Calculated properties

| crystal | space group | system | functional | remark | result |
|---|---|---|---|---|---|
| diamond cubic Si | Fd-3m | Zn on Si's site next to interstitial Na, charge 0, spin 1/2, about Cs symmetry, nucleus: Si with 4 Si at 2.35 to 2.36 Å, 6.05 Å from the atom with the most spin, mean of 2 alike | HSE06 hybrid DFT | probably depends on the cell's size; the isotropic part lacks core polarization | isotropic ²⁹Si hyperfine coupling a -7.04 MHz; axial ²⁹Si hyperfine coupling b (A∥ = a + 2b) -3.67 MHz |
| clean (0001) face of α-phase Al2O3 | - | band of the symmetric Si-C stretch of CH3 bonded to Si (one mode per cell) at the reacting site after the step SiMe2(NMe2)2 → SiMe2(NMe2)* + NMe2*, cell covering 1.4 square nanometres | rev-vdW-DF2 | other bonds also changed, which the equation doesn't show; the product may have lower forms | mean length of the stretching bonds 1.854 Å |
| SiH3N(CH3)2 adsorbed on Co/Si-terminated CoSi(100) precovered with 1.9 (EtCp) per nm² | - | 1.56 nm² cell | rev-vdW-DF2 | an adsorbed state may be short-lived; it may split as it lands | net Bader charge on the adsorbate -0.22 e; work function change on adsorption -0.20 eV; highest harmonic wavenumber of the adsorbate 3053 cm-1 |
| amorphous indium-zinc oxide (1:1 In:Zn) | - | Zn atom (bonded to 4 O; 2.89 Å from the defect) at interstitial H (charge -1; as a hydroxyl; nearest metals In at 2.6 Å, Zn at 2.6 Å, In at 2.6 Å, In at 2.9 Å and Zn at 2.9 Å) | r2SCAN meta-GGA | not checked against measurements; a learned potential made the glass; metals trap two of the electrons, and in HSE06 such forms are almost never as stable as charge +1; includes a lasting rearrangement of the glass; without the cell's charged background, about 0.2 eV higher per unit of positive charge; with the core hole its sign may differ | initial-state Zn 1s binding-energy shift (relative to its element's mean in the defect-free film) -0.15 eV; initial-state Zn 1s binding-energy shift (relative to the same atom without the defect) -0.27 eV |